Rh3Mg2B2 (space group #65)
functional: r²SCAN
shear modulus: 49 GPa
modulus of elasticity in tension: 131 GPa

Zn12Cu3Ca2Li2(11-23) slab (space group #166)
functional: r²SCAN
surface energy per unit area: 1.11 J/m²

AlGaCl4 (space group #52)
functional: r²SCAN
bulk modulus: 9 GPa

In2ZnNF5 (space group #31)
functional: r²SCAN+rVV10
magnetization M: 0.00 μ_B/atom

Re2Mo10ThPbSe4S12 (space group #2)
functional: HSE06
calculated minimum direct energy gap: 1.60 eV

MgHg3As16 (space group P-1)
functional: r²SCAN
κ_lat along the a axis at room temperature from the phonon Boltzmann equation in r2SCAN: 0.47 W/(m·K)
κph(300 K) parallel to b from the Peierls–Boltzmann equation at the r²SCAN level: 0.62 W/(m·K)
κL,c(300 K) from DFT (r2SCAN) + phonon BTE: 0.58 W/(m·K)
phonon mean free path at which the normalized cumulative κL reaches 0.5 (BTE with r2SCAN, T = 300 K): 8.4 nm
lattice contribution to the thermal conductivity at room temperature (directional average, single isotope per element, r2SCAN + BTE): 0.56 W/(m·K)
r2SCAN BTE 4ph share of heat-carrying phonon scattering at room temperature: 26.0 %

Sb2As (space group #164)
functional: r²SCAN+rVV10
bulk modulus: 71 GPa

In11AuRb8 (space group #167)
functional: r²SCAN
density: 4.40 g cm⁻³
formation energy with respect to competing phases: -4 meV per atom
atomization energy per atom: 2.08 eV/atom

Zr2MgN3 (space group #141)
functional: r²SCAN
density: 5.95 g cm⁻³
formation energy with respect to competing phases: 3 meV per atom
atomization energy per atom: 6.32 eV/atom
density of states at the Fermi energy: 0.17 per eV per atom

FeGeSi (space group Cmce)
functional: r²SCAN
shear modulus: 112 GPa
modulus of elasticity in tension: 276 GPa

BaSiO3 (space group #19)
functional: r²SCAN0
calculated minimum direct energy gap: 7.64 eV
density: 4.46 g cm⁻³
formation energy with respect to competing phases: 17 meV per atom
measured: density = 4.4 g/cm³

BeCrNdB3(131) slab (space group #65)
functional: r²SCAN
work function: 3.74 eV